With r²SCAN, we obtain for Ti2TaW2Mo4 (C2/m) an interband ε2 (3 eV) of 22 and an interband ε2 (5 eV) of 20.

With r²SCAN, we obtain for Ca2La3Ni2 (C2/m) an interband ε2 (3 eV) of 8.4 and an interband ε2 (5 eV) of 4.2.

Calculations on YMgGa4 (P-6m2) with r²SCAN yield an interband ε2 (0.5 eV) of 53, an interband ε2 (0.75 eV) of 81, an interband ε2 (1 eV) of 70, an interband ε2 (1.25 eV) of 58, an interband ε2 (1.5 eV) of 43 and an interband ε2 (2 eV) of 27.

With r²SCAN, we obtain for LiAu2 (Cmcm) an interband ε2 (3 eV) of 6.5 and an interband ε2 (5 eV) of 4.4.

Calculations on Pd3PtGe (C2/m) with r²SCAN yield an interband ε2 (0.5 eV) of 85, an interband ε2 (0.75 eV) of 65, an interband ε2 (1 eV) of 41, an interband ε2 (1.25 eV) of 30, an interband ε2 (1.5 eV) of 26 and an interband ε2 (2 eV) of 17.

Calculations on WMo3 (Cmmm) with r²SCAN yield an interband ε2 (3 eV) of 24 and an interband ε2 (5 eV) of 25.

With r²SCAN, we obtain for Y3Rh2B2N3 (I4/mmm) an interband ε2 (0.5 eV) of 8.4, an interband ε2 (0.75 eV) of 5.8, an interband ε2 (1 eV) of 28, an interband ε2 (1.25 eV) of 21, an interband ε2 (1.5 eV) of 9.2 and an interband ε2 (2 eV) of 6.3.

With r²SCAN, we obtain for InSn (P4/mmm) an interband ε2 (0.5 eV) of 123, an interband ε2 (0.75 eV) of 54, an interband ε2 (1 eV) of 37, an interband ε2 (1.25 eV) of 40, an interband ε2 (1.5 eV) of 48 and an interband ε2 (2 eV) of 21.

Calculations on WMoCr4 (F-43m) with r²SCAN yield an interband ε2 (0.5 eV) of 95, an interband ε2 (0.75 eV) of 52, an interband ε2 (1 eV) of 40, an interband ε2 (1.25 eV) of 40, an interband ε2 (1.5 eV) of 41 and an interband ε2 (2 eV) of 42.

Calculations on Ni3Sb2Se2 (C2/m) with r²SCAN yield an interband ε2 (3 eV) of 12 and an interband ε2 (5 eV) of 7.0.

With r²SCAN, we obtain for Cr3Si-type V3As an interband ε2 (3 eV) of 23 and an interband ε2 (5 eV) of 9.1.

With r²SCAN, we obtain for Mg3RuRh2Sn3 (P-62m) an interband ε2 (0.5 eV) of 63, an interband ε2 (0.75 eV) of 43, an interband ε2 (1 eV) of 30, an interband ε2 (1.25 eV) of 20, an interband ε2 (1.5 eV) of 17 and an interband ε2 (2 eV) of 15.

Calculations on Nb5Si3B (P6_3/mcm) with r²SCAN yield an interband ε2 (0.5 eV) of 73, an interband ε2 (0.75 eV) of 65, an interband ε2 (1 eV) of 43, an interband ε2 (1.25 eV) of 34, an interband ε2 (1.5 eV) of 25 and an interband ε2 (2 eV) of 22.

Calculations on MnCo2InC (P4/mmm) with r²SCAN yield an interband ε2 (0.5 eV) of 44, an interband ε2 (0.75 eV) of 30, an interband ε2 (1 eV) of 22, an interband ε2 (1.25 eV) of 20, an interband ε2 (1.5 eV) of 17 and an interband ε2 (2 eV) of 17.

With r²SCAN, we obtain for Ca2ScPt7Ge3 (I-4m2) an interband ε2 (3 eV) of 13 and an interband ε2 (5 eV) of 7.5.

Calculations on CaMgIn5 (P4/mmm) with r²SCAN yield an interband ε2 (3 eV) of 7.6 and an interband ε2 (5 eV) of 3.3.

Calculations on LaCu4P2 (R-3m) with r²SCAN yield an interband ε2 (3 eV) of 13 and an interband ε2 (5 eV) of 8.6.

With r²SCAN, we obtain for RaAg6Se4 (I4/mmm) an interband ε2 (0.5 eV) of 3.9, an interband ε2 (0.75 eV) of 3.8, an interband ε2 (1 eV) of 3.5, an interband ε2 (1.25 eV) of 4.7, an interband ε2 (1.5 eV) of 3.7 and an interband ε2 (2 eV) of 6.0.

Calculations on Zr5As2Te4 (R-3m) with r2SCAN+rVV10 yield an interband ε2 (3 eV) of 10 and an interband ε2 (5 eV) of 8.9.

With r²SCAN, we obtain for Ba2Pt3AuIn4 (P-4m2) an interband ε2 (0.5 eV) of 63, an interband ε2 (0.75 eV) of 46, an interband ε2 (1 eV) of 29, an interband ε2 (1.25 eV) of 27, an interband ε2 (1.5 eV) of 26 and an interband ε2 (2 eV) of 15.

Calculations on SrIn5Ga (P4/mmm) with r²SCAN yield an interband ε2 (0.5 eV) of 116, an interband ε2 (0.75 eV) of 65, an interband ε2 (1 eV) of 45, an interband ε2 (1.25 eV) of 39, an interband ε2 (1.5 eV) of 30 and an interband ε2 (2 eV) of 23.

Calculations on CmIn (P4/mmm) with r²SCAN yield an interband ε2 (0.5 eV) of 44, an interband ε2 (0.75 eV) of 28, an interband ε2 (1 eV) of 23, an interband ε2 (1.25 eV) of 28, an interband ε2 (1.5 eV) of 25 and an interband ε2 (2 eV) of 20.

With r²SCAN, we obtain for Lu3BC3 (Cmcm) an interband ε2 (0.5 eV) of 6.1, an interband ε2 (0.75 eV) of 5.2, an interband ε2 (1 eV) of 6.6, an interband ε2 (1.25 eV) of 9.6, an interband ε2 (1.5 eV) of 12 and an interband ε2 (2 eV) of 9.6.

With r²SCAN, we obtain for LaPt4In (F-43m) an interband ε2 (0.5 eV) of 46, an interband ε2 (0.75 eV) of 56, an interband ε2 (1 eV) of 23, an interband ε2 (1.25 eV) of 35, an interband ε2 (1.5 eV) of 24 and an interband ε2 (2 eV) of 29.

With r²SCAN, we obtain for TiPt3Cu2 (Cmmm) an interband ε2 (3 eV) of 22 and an interband ε2 (5 eV) of 7.0.

With r²SCAN, we obtain for In9Ga2Sn (P4/mmm) an interband ε2 (0.5 eV) of 171, an interband ε2 (0.75 eV) of 69, an interband ε2 (1 eV) of 38, an interband ε2 (1.25 eV) of 35, an interband ε2 (1.5 eV) of 37 and an interband ε2 (2 eV) of 17.

Calculations on NbAu8 (I4/mmm) with r²SCAN yield an interband ε2 (3 eV) of 10 and an interband ε2 (5 eV) of 6.2.

Calculations on MgPd4Pt4 (I4/mmm) with r²SCAN yield an interband ε2 (0.5 eV) of 134, an interband ε2 (0.75 eV) of 82, an interband ε2 (1 eV) of 59, an interband ε2 (1.25 eV) of 39, an interband ε2 (1.5 eV) of 28 and an interband ε2 (2 eV) of 16.

With r²SCAN, we obtain for TiPtGa2 (P4/mmm) an interband ε2 (0.5 eV) of 27, an interband ε2 (0.75 eV) of 40, an interband ε2 (1 eV) of 38, an interband ε2 (1.25 eV) of 27, an interband ε2 (1.5 eV) of 23 and an interband ε2 (2 eV) of 18.

Calculations on LaMg2Zn2In2 (R-3m) with r²SCAN yield an interband ε2 (3 eV) of 14 and an interband ε2 (5 eV) of 4.8.

Calculations on Ba2RhTiO6 (Fm-3m) with r²SCAN yield an interband ε2 (3 eV) of 5.7 and an interband ε2 (5 eV) of 7.9.

Calculations on AgZn6Ga (R-3) with r²SCAN yield an interband ε2 (3 eV) of 10 and an interband ε2 (5 eV) of 2.2.